Calculated properties

Formula  Symmetry  Case  Method  Remark  Result
a 5-layer stack of WSe2 in AbA CaC BcB CaC AcA stacking  -  sites lettered from the bottom, anions in capitals  DFT (LDA)  not checked against measurements; the LDA lacks long-range dispersion  binding energy per interface between layers 12.69 meV/Å^2
Sr-doped polar orthorhombic HfO2 (Pca2₁) with Sr on 6.25% of cation sites and charge-compensating vacancies on 3.12% of O sites  -  stress-free, one quasi-random Hf30Sr2O62 cell, single domain, axis 1 the long one and 3 along the polarization as counted from fluorite  r2SCAN+rVV10  not checked against measurements  elastic constant C44 92 GPa; elastic constant C55 82 GPa; elastic constant C66 113 GPa
(111)-cut slab of cubic ZrO2 (P-43m) with 2 cationic layers and vacuum on both sides  -  bare  r2SCAN+rVV10  not checked against measurements  E_rel of the parent crystal (reference: bulk monoclinic P21/c) 88.4 meV per cation
aqueous cleavage of the Si-H bond of Si(AsH2)(SiH3)(OH)-H (a cluster model of silicon with arsenic) by HF  -  3 further explicit waters, etchant at 1 mol/L, associative path  ωB97M-V/SMD//B3LYP-D4  this method missed its lab check  electronic complexation energy (reactant complex minus separated reactants) -31.3 kJ/mol; ΔEel(separated reactants → TS1, Si–F formation + H transfer) 1.6 kJ/mol; ΔEel(separated reactants → intermediate adduct) -14.7 kJ/mol; ΔEel(TS2, Si–H cleavage + H transfer) vs. separated reactants 21.4 kJ/mol; Eel(product complex) − Eel(separated reactants) -107.4 kJ/mol
In-Ga-Zn oxide (amorphous, 2:1:1 metal atomic ratio)  -  In atom (bonded to 6 O; 3.84 Å from the defect) at an O vacancy holding one H (charge -1; as H on metal; the missing O was bonded to 2 In and 2 Zn; nearest metals Zn at 1.5 Å, Zn at 2.1 Å, In at 2.5 Å, In at 2.5 Å and In at 2.9 Å)  DFT-r2SCAN  not checked against measurements; a learned potential made the glass; it may ionize in a larger cell; metals trap two of the electrons, and in HSE06 such forms are almost never as stable as charge +1; includes a lasting rearrangement of the glass; without the cell's charged background, about 0.2 eV higher per unit of positive charge; with the core hole its sign may differ  In 1s binding energy shift without final-state effects, relative to the In average in the defect-free film -0.27 eV; change in the atom's initial-state In 1s binding energy on introducing the defect 0.03 eV
amorphous Si3N4 with 4.3 NH2 and 4.3 NH per nm²  -  reaction [C4H10O3Si]H* + Hf(NMe2)4 → [C4H10O3Si]Hf(NMe2)3* + HNMe2 (Hf(NMe2)4 = tetrakis(dimethylamido)hafnium) at a full inhibitor layer of butyltrihydroxysilane (bound by Si(nBu)(OH)3 + NH2* → SiC4H11O3* + NH3; 3.4 per nm²), 1.16 nm² cell, gas at 10 Pa  transition-state theory on optB88-vdW//r2SCAN+rVV10  not checked against measurements; its edge-sharing tetrahedra may be unusually reactive; one patch of a glass that a learned potential made; the slab has a lower form; with estimated vibrations  Arrhenius Ea of the reaction from the adsorbed state at 250 °C 0.61 eV; decadic logarithm of the rate coefficient in s⁻¹ for reaction out of the adsorbed state at 250 °C 2.5; log10 of the rate constant of the reverse reaction in s⁻¹ at 250 °C 4.2; log10 of the reaction probability per impingement at T = 250 °C -7.3
α-quartz SiO2(0001) with 9.7 OH per nm², all in geminal Si(OH)2 pairs  -  etch step (*O)Si(OH)3 + HCOOH(g) → *OH + Si(OCHO)(OH)3(g) (HCOOH breaking the last Si-O back bond; once the site has reacted with 1 H2O), 1.44 nm² cell  RPBE//r2SCAN+rVV10  r2SCAN+rVV10 missed its lab check on barriers  ΔE‡ relative to the adsorbed state 3.05 eV; energy of the transition state relative to the isolated reactants 2.62 eV; barrier for the reverse step, starting from the adsorbed products 2.48 eV
SiCl4(ads) → SiCl3(ads) + Cl(ads) on Si-terminated RhSi(011) (MnP type, axes b < a < c)  -  -  rev-vdW-DF2  not checked against measurements  reaction energy at infinite separation of the adsorbed species -1.37 eV
gaseous Co(SiHCl2)(CO)3  -  -  ωB97X-D3(BJ)  -  electric dipole moment 0.74 D
corundum (alumina)  -  C substituting for O (CO), in its lowest form at each charge  DD-r2SCAN  the supercell may bias an open shell's anisotropy; not checked against measurements  algebraically smallest eigenvalue of Pij, the elastic dipole tensor, in the -1 charge state with EF at the valence-band edge (positive if the crystal expands) 3.3 eV; middle eigenvalue of the elastic dipole tensor, charge state -1, EF at the valence band maximum (positive for lattice expansion) 15.7 eV; largest principal elastic dipole component, q = -1, Fermi level referenced to and set at the VBM (positive sign for lattice dilation) 17.0 eV
IrAl  Pm-3m  (100) surface, outer planes as cut: Ir/Al/Ir/Al at depths of 0.0/1.5/3.0/4.5 Å  RPBE//rev-vdW-DF2  not checked against measurements  work function Φ 4.66 eV
aqueous cleavage of the In-O bond of In(OH)2(H2O)-OGa(OH)2(H2O) (a cluster model of an oxide of In, Ga, Zn or Sn, such as IGZO or ITO) by H3PO4  -  3 further explicit waters, etchant at 1 mol/L, a path on which the metal first binds the new group  r2SCAN-D4/SMD//B3LYP-D4  this method missed its lab check; includes the metal's uptake of water; the metal may hold too few waters; forms with a further bridge, which can be much lower, were left out  G(product complex) − G(separated reactants) at 25 °C -68.6 kJ/mol
wet-etch step in which aqueous HF2⁻ breaks the Si-Ge bond of the SiGe cluster model Si(GeH3)3-GeH3  -  3 further explicit waters, etchant at 1 mol/L, associative path  LC-ωPBE-D3(BJ)/SMD//B3LYP-D4  this method missed its lab check; in ωB97M-V/SMD it lies below a neighboring minimum, so is no barrier from that side  ΔG‡ for H transfer via TS3 measured from the separated reactants at 25 °C 108.0 kJ/mol
zincblende aluminum phosphide  No. 216  -  HSE06 (partly with r2SCAN force constants) + 3- and 4-phonon and isotope scattering  not checked against measurements  mean phonon relaxation rate 1/τ (T = 300 K, f = 1 THz) 2.6 ns⁻¹; mean phonon relaxation rate 1/τ (T = 300 K, f = 1.5 THz) 5.3 ns⁻¹; mean phonon relaxation rate 1/τ (T = 300 K, f = 2 THz) 6.7 ns⁻¹; mean phonon relaxation rate 1/τ (T = 300 K, f = 3 THz) 25 ns⁻¹; mean phonon relaxation rate 1/τ (T = 300 K, f = 4 THz) 43 ns⁻¹; mean phonon relaxation rate 1/τ (T = 300 K, f = 6 THz) 55 ns⁻¹
dissociation of adsorbed RhCl₃ into adsorbed RhCl₂ and Cl on Rh(211)  -  -  optB88-vdW//rev-vdW-DF2  the same calculation in rev-vdW-DF2 missed its lab check; it probably has a faster way to split  forward activation barrier from the adsorbed reactant 0.06 eV; transition-state energy referenced to the vapour-phase reactant -6.06 eV
glassy MgSiO3  -  reaction Si-O + H2O → Si-OH + H-O of one molecule with one Si-O bond, at one 1.62 Å bond picked as typical, with the attacked Si bonded to 4 O, and the leaving O to 1 Si and 2 Mg at angles of 98° and 130° to the bond  r2SCAN+rVV10  a learned potential made the glass; other bonds change too; rough, as the saddle's unstable mode wasn't resolved; the attacked bond doesn't fully break  transition-state ΔZPE with respect to the free molecule and the bare glass 0.14 eV
reaction Ru(dmpd)* + H* → Ru* + Hdmpd* on Ru(10-15)  -  Hdmpd: 2,4-dimethyl-1,3-pentadiene, dmpd: 2,4-dimethylpentadienyl  harmonic transition-state theory on optB88-vdW//rev-vdW-DF2  the same calculation in rev-vdW-DF2 missed its lab check on barriers; the saddle is only one stage's, and another may be higher; DFT didn't follow the whole path  log10 of the forward rate constant in site⁻¹ s⁻¹ at 200 °C and unit coverages -2.5; log10 of the forward rate constant in site⁻¹ s⁻¹ at 300 °C and unit coverages 0.2; log10 of the forward rate constant in site⁻¹ s⁻¹ at 400 °C and unit coverages 2.0; log₁₀(k_−1/s⁻¹), reverse step, per site with θ = 1 for each reacting adsorbate, T = 300 °C 3.7
gas-phase dissociative electron attachment e⁻ + ZrH(NHMe)3 → ZrH(NHMe)2 + NHMe⁻  -  -  r2SCAN-D4//ωB97X-D3(BJ)  not checked against measurements  minimum energy thermochemically required for the reaction at 0 K 3.62 eV
decomposition of surface-bound Mo(CH3C(CH2)(CH3)N) to adsorbed Mo and adsorbed CH3C(CH2)(CH3)N on molybdenum (321)  -  -  harmonic transition-state theory on rev-vdW-DF2  this method missed its lab check on barriers; an earlier saddle may be higher  log10 of the forward rate constant in s⁻¹ at 200 °C 4.9; log10 of the forward rate constant in s⁻¹ at 300 °C 6.5; log10 of the forward rate constant in s⁻¹ at 400 °C 7.5; log₁₀(k_−1/s⁻¹), reverse step, per site with θ = 1 for each reacting adsorbate, T = 300 °C 5.3
the gas-phase reaction Al(CH3CH(CH2)CH3)2(CH3) → Al(CH3CH(CH2)CH3)(CH3) + CH3CH(CH2)CH3  -  -  a collision-limit estimate on PBE0-D3(BJ) with Lindemann falloff  not checked against measurements  log10 of the upper-bound rate coefficient in s⁻¹ (300 °C, 100 Pa N2 buffer gas) -8.0
zinc-blende InP  F-43m  Sn on In's site next to a vacancy of In, in the lowest form on its migration path  DFT-HSE06  the same calculation in r2SCAN missed its lab check  algebraically smallest eigenvalue of Pij, the elastic dipole tensor, in the -2 charge state with EF at the valence-band edge (positive if the crystal expands) -9.5 eV; middle eigenvalue of the elastic dipole tensor, charge state -2, EF at the valence band maximum (positive for lattice expansion) -9.4 eV; largest principal elastic dipole component, q = -2, Fermi level referenced to and set at the VBM (positive sign for lattice dilation) -8.6 eV
SiH2F2* ⟶ SiHF2* + H* at the Si-terminated (011) facet of PtSi (lattice constants b < a < c)  -  -  harmonic transition-state theory on rev-vdW-DF2  this method missed its lab check on barriers  log10 of the forward rate constant in s⁻¹ at 200 °C 8.5; log10 of the forward rate constant in s⁻¹ at 300 °C 9.0; log10 of the forward rate constant in s⁻¹ at 400 °C 9.4; log₁₀(k_−1/s⁻¹), reverse step, per site with θ = 1 for each reacting adsorbate, T = 300 °C -0.7; log10 of the probability of reaction per surface impingement from the gas at 300 °C -4.3
Cu (copper)  No. 225  free-standing (111) slab, 0.62 nm thick,, 3 atomic layers, with 9 Cl atoms/nm² adsorbed in an ordered layer on the top face  RPBE on rescaled r2SCAN geometries  not checked against measurements; the adsorbed atoms are so close that they probably repel and overlap  chlorine adsorption energy ΔE_ads per adatom (referenced to ½ Cl2, negative if favorable, without zero-point correction) -0.56 eV
V_Mo–V_Se divacancy in free-standing monolayer 2H-MoSe2  -  -  DFT-HSE06  not checked against measurements  association energy (neutral pair from neutral constituents, positive = bound) 2.01 eV
clean W(110)  -  N atom (in C8H23N4Ti; bonded to 2 C and Ti, and to W of the surface; one of 3 alike) of reacted Ti(NMe2)4 (split into C8H23N4Ti (on W) and H (on W)), coverage 0.88 per nm²  r2SCAN ΔSCF on r2SCAN+rVV10 geometries  its lab check passed, but had no case like this; other products may be lower  N 1s core-level binding energy relative to EF (calibrated against one experimental peak) 398.83 eV
the fourth intermediate in the aqueous cleavage of the Sn-O bond of Sn(CH3)(OH)2-OSn(OH)2CH3 (a cluster model of a tin-oxo resist) by two HF  -  3 further explicit waters, etchant at 1 mol/L, its parts already together, a path on which the metal first binds the new group; at this point: with the bond whole and a new group other than water on the metal  B3LYP-D4/C-PCM  -  Sn(central)–O(leaving) bond length 2.076 Å
pristine anatase TiO2(101)  -  ordered monolayer of the carboxylic acid C9H18O2 (R-COOH → RCOO* + H*, R = octyl, H* on a surface anion), 2.58 molecules per nm², 1 per cell  rev-vdW-DF2  this kind of calculation missed its lab check; such changes were mostly too negative  coating-induced vacuum level shift without band bending -1.35 eV
In-Ga-Zn oxide (amorphous, 1:2:1 metal atomic ratio)  -  In atom (neighbours O at 2.07, 2.14, 2.14, 2.21 and 2.31 Å; nearest metal Ga at 2.96 Å; 5.26 Å from the defect) at an O vacancy (charge +1; the missing O was bonded to 1 In, 2 Ga and 1 Zn; nearest metals Ga at 1.8 Å, In at 1.9 Å, Ga at 2.1 Å, Zn at 2.5 Å and Zn at 3.5 Å)  HSE06 on r2SCAN geometries  not checked against measurements; a learned potential made the glass; this method's Ga and In couplings were 30 to 70% too small in two measured radicals; the isotropic part lacks core polarization; this form is never the stable one in HSE06  isotropic hyperfine interaction with the indium-115 nucleus 104 MHz; principal ¹¹⁵In hyperfine coupling constant of least magnitude 101 MHz; principal ¹¹⁵In hyperfine coupling constant of intermediate magnitude 101 MHz; largest-magnitude eigenvalue of the In-115 hyperfine matrix 109 MHz
non-crystalline Ga-Zn oxide of metal composition Ga:Zn = 1:1  -  Ga atom (bonded to 4 O at 1.88 to 1.89 Å), defect-free, quenched sample 1  LAK on r2SCAN geometries  such values missed their lab check; a learned potential made the glass  quadrupole interaction constant C_Q of the ⁷¹Ga nucleus 12.7 MHz
InGaZnO4 (IGZO)  No. 10  O–Ga defect pair (O(i)–Ga(Zn)), Ga and Zn ordered in rows, charge 0, spin 1/2, about C1 symmetry, nucleus: In with 6 O at 2.15 to 2.23 Å, 3.49 Å from the atom with the most spin  DFT-HSE06  this charge is never the stable one; the isotropic part lacks core polarization  principal ¹¹⁵In hyperfine coupling constant of smallest magnitude 2.27 MHz; principal ¹¹⁵In hyperfine coupling constant of intermediate magnitude 2.37 MHz; A(¹¹⁵In) principal value (largest in magnitude) 3.37 MHz
breakdown of Al(C2H5)Cl already adsorbed on Al/Co-terminated CoAl(110) into AlCl* and C2H5*  -  -  r2SCAN+rVV10//rev-vdW-DF2  this method puts whole depositions too far uphill; the slab's lower magnetic state isn't used  reaction energy at infinite separation of the adsorbed species -0.27 eV
gas-phase dissociative ionization e⁻ + Ta(NtBu)(NH2)3 → Ta(NH2)3⁺ + NtBu + 2 e⁻  -  -  B2GP-PLYP-D3(BJ)//ωB97X-D3(BJ)  not checked against measurements  minimum energy thermochemically required for the reaction at 0 K 11.99 eV